First-principles data

We ran PBEsol on the (11-20) surface of hcp Au [P63/mmc] (7.1 Å film) (remark: doubtful) and found that its density of states N(E) averaged over approximately E_F ± 0.2 eV is 0.280 states/eV per atom. When Sn at the Zr position (next to 3 S and 3 Se) in a sheet of Zr2TiS3Se3 (1/6 substitution) is calculated with HSE06, the EA is 5.59 eV. When the (110) surface of CaYS2 [P4/mmm] (8.3 Å film) is calculated with LDA (remark: doubtful: it includes the strain energy of another functional's geometry), the surface energy γ is 0.73 J/m². We ran optB88-vdW on a neutral Ti-site vacancy (next to 2 Al and 10 Ti) in cubic Ti7Al [#225] (periodic cell with 32 atoms) and found that its density of states N(E) averaged over approximately E_F ± 0.4 eV is 1.526 states/eV per atom. When the (110) face of half-Heusler NaCdAs (t_film = 4.6 Å) is calculated with HISS, the calculated minimum direct band gap is 1.371 eV. We ran HSE06 on Si at the P position (next to 4 Al) in orthorhombic ordered In0.25Ga0.25Al0.5P [#17] (1/16 substitution) (remark: doubtful) and found that its total spin moment per cell is 1 μ_B. We ran PBEsol on C at the N position in rhombohedral HfZr2N [#166] (1/7 substitution) and found that its density of states N(E) averaged over approximately E_F ± 0.4 eV is 0.975 states/eV per atom. We ran HSE06 on cubic Ag3AsSe4 [#215] and found that its density of states N(E) averaged over approximately E_F ± 0.4 eV is 0.270 states/eV per atom. We ran HSE06 on Ga at the Sn position in trigonal Ca3Al4Sn2 [#157] (1/6 substitution) and found that its density of states N(E) averaged over approximately E_F ± 0.4 eV is 0.276 states/eV per atom. We ran vdW-DF-C09 on the (110) face of tetragonal Nb2MoNi [#123] (t_film = 4.5 Å) and found that its density of states N(E) averaged over approximately E_F ± 0.2 eV is 0.839 states/eV per atom. We ran r2SCAN+rVV10 on neutral Hf on the Pb site (site 1 of 2) in rhombohedral Pb2HfSnO6 [#146] (periodic cell with 30 atoms) and found that its calculated max. energy gap near E_F is 2.364 eV and its calculated occupied-unoccupied gap is 2.364 eV. When tetragonal W2MoGe2Si4 [#107] is calculated with PBEsol, the B_0 is 214 GPa. We ran PBEsol on the (11-20) face of rhombohedral VMo2C2 [#166] (t_film = 10.3 Å) and found that its surface energy γ is 3.27 J/m². We ran PBEsol on Ni substituting for Ir in SrCaIr2Si2 [P4mm] (1 in 8) and found that its density of states N(E) averaged over approximately E_F ± 0.4 eV is 0.511 states/eV per atom. When Te at the Br position in monoclinic C2NH8Br [#11] (1/4 substitution) is calculated with AM05, the total spin moment per cell is 1 μ_B and the maximum atom-resolved spin moment is 0.434 μ_B. We ran HSEsol on the (001) face of monoclinic TaNb2W8 [#12] (t_film = 13.7 Å) and found that its work function is 3.88 eV. When a neutral Ti-site vacancy in tetragonal CaTiIr2Ge [#119] (periodic cell with 25 atoms) is calculated with MS0, the density of states N(E) averaged over approximately E_F ± 0.4 eV is 0.576 states/eV per atom. We ran PBEsol on the (010) surface of LaNi2Al5 [Immm] (17.5 Å film) and found that its work function is 4.03 eV. When neutral Au on the As site in trigonal ordered CaAuAs0.5Sb0.5 [#156] (24-atom supercell, referenced to the pure elements) is calculated with HSE06 (remark: doubtful: it includes the strain energy of another functional's geometry), the formation energy E_f is 1.03 eV. We ran rVV10 on trigonal Li2PtBr6 [#162] and found that its lowest optical-branch frequency at the BZ center (negative for an imaginary mode) is 50.46 cm⁻¹. We ran LDA+U on Ni substituting for Fe (site 1 of 2) in Rb4K2Fe2O5 [Cm] (1 in 4) and found that its calculated max. energy gap near E_F is 1.279 eV and its calculated occupied-unoccupied gap is 1.279 eV. We ran r2SCAN on tetragonal MgTi2Sn [#123] and found that its lattice parameter a is 4.149 Å and its cell parameter along the c axis is 4.334 Å. We ran HSE06 on the (10-11) face of trigonal AsTe2 [#164] (t_film = 15.0 Å) and found that its calculated energy band gap is 0.00 eV. When Li at the Ga position in Cr2GaC MAX phase (1/8 substitution) is calculated with r2SCAN, the density of states N(E) averaged over approximately E_F ± 0.4 eV is 0.745 states/eV per atom. When tetragonal TiMn2Ga5 [#139] is calculated with PBEsol, the total magnetic moment per atom is 0.59 μB per atom. We ran vdW-DF2 on the (110) surface of La5CS4 [I4/m] (12.9 Å film) and found that its density of states N(E) averaged over approximately E_F ± 0.2 eV is 0.631 states/eV per atom. We ran LDA on the (001) face of tetragonal TiGaAl [#141] (t_film = 12.0 Å) and found that its work function is 4.40 eV. When a neutral As-site vacancy (site 2 of 7) in triclinic ordered In0.875Ga0.125P0.125As0.875 [#1] (32-atom supercell, referenced to the pure elements) is calculated with PBEsol, the formation energy E_f is 2.36 eV. We ran PBEsol on Ta3Mo2 [I4/mmm] and found that its cell volume per atom is 16.6 Å³ per atom. When Y at the La position in orthorhombic perovskite LaInO3 (1/8 substitution) is calculated with r2SCAN+rVV10, the ΔE_sub is 0.03 eV. We ran mTASK on Te at the Cl position (site 6 of 6) in monoclinic AlICl6 [#4] (1/24 substitution) and found that its total spin moment per cell is 1.003 μ_B and its maximum atom-resolved spin moment is 0.576 μ_B. When the (100) face of tetragonal ordered Ga0.8Al0.2As [#82] (t_film = 18.0 Å) is calculated with r2SCAN, the EA is 3.69 eV.